Computed values

Q: What does r²SCAN give for TiV6Al2 (C2/m)?
A: The V_zz(Ti) is 4.03 ×10²¹ V/m², the EFG asymmetry (Ti) is 0.56, the unsigned quadrupole coupling constant (QCC) of Ti is 24.1 MHz, the maximum titanium nuclear quadrupole resonance (NQR) frequency is 4.99 MHz, the V_zz(Al) is 0.99 ×10²¹ V/m² and the EFG asymmetry (Al) is 0.41.

Task: estimate the r²SCAN result for ordered Sr2Ge0.5Si0.5 (R-3m).
Answer: effective hole mass parallel to the ab plane 1.6 mₑ and hole eff. mass (c direction) 1.7 mₑ

Task: estimate the r²SCAN result for Ca2AuZn (Amm2).
Answer: calculated bandgap energy 0.00 eV

Task: estimate the r²SCAN+rVV10 result for Sr6Ge2NS (P21/c).
Answer: minimum strontium–nitrogen bond distance d_min 2.59 Å, minimum strontium–sulfur bond distance d_min 2.91 Å and minimum strontium–germanium bond distance d_min 3.20 Å

Q: What does r²SCAN give for Pt5In (C2/m)?
A: The mean Bader atomic volume of platinum is 16.6 Å3 and the mean Bader atomic volume of indium is 12.7 Å3.

Q: What does r²SCAN+U+rVV10 give for KPbMnCl6 (C2/c)?
A: The V_zz(Mn) is -3.66 ×10²¹ V/m², the EFG asymmetry (Mn) is 0.06, the unsigned quadrupole coupling constant (QCC) of Mn is 29.2 MHz and the maximum manganese nuclear quadrupole resonance (NQR) frequency is 8.75 MHz.

Task: estimate the r²SCAN result for SrNiSn (C2/m).
Answer: reflectance at a wavelength of 450 nm 37 %, reflectance at a wavelength of 550 nm 43 %, reflectance at a wavelength of 633 nm 49 % and reflectance at a wavelength of 650 nm 48 %

Q: What does r²SCAN shifted to the HSE06 gap give for Th2AmO6 (P-3m1)?
A: The long-wavelength limit of the optical refractive index n_∞ is 2.12, the optical dielectric constant is 4.51, the RI at 589 nm is 2.18, the double refraction at long wavelengths is 0.040, the birefringence at 589 nm is 0.039 and the E_onset (direct absorption, α = 1/μm) is 2.65 eV.

Task: estimate the r²SCAN result for AgBi(SO4)2 (R-3).
Answer: minimum sulfur–oxygen bond distance d_min 1.44 Å, minimum bismuth–oxygen bond distance d_min 2.38 Å and minimum silver–oxygen bond distance d_min 2.78 Å

Task: estimate the r²SCAN result for La5Y3S8 (R-3m).
Answer: rigidity modulus 43.2 GPa, tensile modulus 111 GPa, Poisson's coefficient ν 0.29, ρ_calc 5.30 g/cm3, B 88.8 GPa and elastic anisotropy (universal index) 2.5

Task: estimate the r²SCAN result for Ca3Ag2In (Cmmm).
Answer: minimum calcium–silver bond distance d_min 3.15 Å and minimum calcium–indium bond distance d_min 3.25 Å

Task: estimate the r²SCAN with spin–orbit coupling result for Li(NH3)2Cl (C2/c).
Answer: SOC-induced valence-band spin splitting 0.00 meV, spin-splitting coefficient α_VB 0.00 eV Å, magnitude of the conduction-band spin splitting 0.00 meV and SOC-induced spin-splitting parameter α (conduction band) 0.00 eV Å